According to r²SCAN with semicore states, a Zn atom (bonded to 4 O at 1.92 to 2.03 Å) in amorphous InGaZnO4 (cooled at 270 K/ps) (defect-free, quenched sample 7) (remark: such values missed their lab check; a learned potential made the glass) has a ⁶⁷Zn quadrupole coupling constant (C_Q) of -23.6 MHz.